DFT results

When Al1 Fe1 Mn1 (#129) is calculated with HSE06 (remark: doubtful: it includes the strain energy of another functional's geometry), the formation energy per atom is 0.28 eV per atom.